First-principles data

orthorhombic MgSnO₂ (No. 25) by HSE06 (remark: doubtful: it includes the strain energy of another functional's geometry) -> heat of formation -1.83 eV/atom
(001) tetragonal Co₄Ni₅ surface (No. 139), 6.9 Å thick film by PBEsol -> total magnetic moment per atom 1.17 μB per atom
(101̄0) trigonal Sc₃RhCu₂ surface (No. 164), 11.8 Å thick film by HSE06 -> work function Φ 3.34 eV
monoclinic Bi₂In₃SbTe₉ (No. 8) by rVV10 -> electronic density of states near the Fermi level (within about 0.4 eV) 0.356 states/eV per atom, isotropic shear modulus μ (Hill approximation) 12.35 GPa, VRH-averaged elastic modulus E 32.94 GPa, VRH Poisson's ratio 0.334
tetragonal Cr₄Al (No. 87) by PBEsol -> heat of formation -0.06 eV/atom
BaFeP (P4/nmm), (100) surface, 5.7 Å film by r2SCAN+SOC -> total magnetic moment per atom 0.86 μB per atom
triclinic Cd₃Tl₂Sb₃ (No. 2), substitutional Pb on the Sb site (next to 3 Cd and 1 Sb), 1 in every 12 substituted by SCAN+rVV10 -> calculated electronic gap between occupied and empty levels 0.000 eV
tetragonal ZnAl₂Se₄ (zinc aluminum selenide) (No. 121), (101) slab, 9.7 Å thick film by PBEsol -> surface energy per unit area 0.60 J/m²
Hf3TiS8 (R-3m), sheet, 2 layers by r2SCAN+D3(BJ) -> cleavage energy E_cl 0.36 J/m²
monoclinic Lu₂Ge₂O₇ (lutetium pyrogermanate) (No. 12), (110) slab, 10.7 Å thick film by PBEsol -> surface energy per unit area 0.97 J/m²
K2MgH4 (I4/mmm), (001) surface, 6.7 Å film by HSEsol -> calculated E_g^dir 3.581 eV
tetragonal ScRhGaAl₄ (No. 123), substitutional Zn on the Al site, 1 in every 16 substituted by r2SCAN -> substitution energy E_sub 0.32 eV
tetragonal Mg₅HfAg₄ (No. 123) by PET-OMAD-S (machine-learned potential) (remark: without LO-TO splitting) -> maximum zone-center phonon frequency (no LO-TO splitting) 238 1/cm
Cr (Im-3m), neutral Cr interstitial, 32-atom cell by HSEsol -> electronic density of states near the Fermi level (within about 0.4 eV) 0.484 states/eV per atom
triclinic K₂In₂AsP (No. 2) by r2SCAN+D3(BJ) -> heat of formation -0.56 eV/atom
orthorhombic Fe₄CoNi₃Pt₄ (No. 44) by MACE-MPA-0 (machine-learned potential) -> isotropic shear modulus μ (Hill approximation) 90.27 GPa, VRH-averaged elastic modulus E 236.9 GPa, maximum phonon frequency at Γ (simulation cell) 252.8 1/cm, energy relative to the composition-weighted average of FeCoPt and FeNiPt in their P63/mmc forms -0.883 meV/atom, VRH Poisson's ratio 0.312, polycrystalline P-wave velocity 5.027 km/s